{"formula": "K2NaCu3P2", "sg": "R-3m", "xc": "HSE06", "theoretical band gap [eV]": 1.8}
{"formula": "TiLi₃S₃Br", "sg": "R3m, No. 160", "xc": "r²SCAN", "volume per atom [A^3/atom]": 17}
{"formula": "NaMgScCN₂F₄", "sg": "Pnma, No. 62", "xc": "r²SCAN", "magnetic moment per atom [μB per atom]": 0.0}
{"formula": "Rh₂RaSi₂", "sg": "I4/mmm, No. 139", "xc": "PBEsol", "phonon-limited resistivity along the most conductive direction at room temperature [μΩ·cm]": 11.87, "maximum-to-minimum directional resistivity ratio": 2.33, "phonon-limited electrical resistivity at 77 K from the Ziman formula [μΩ·cm]": 2.86, "temperature coefficient of the phonon-limited resistivity at room temperature [% per K]": 0.38, "electron mean free time in the Drude model at room temperature [fs]": 24.3, "PBEsol plasma energy [eV]": 3.24}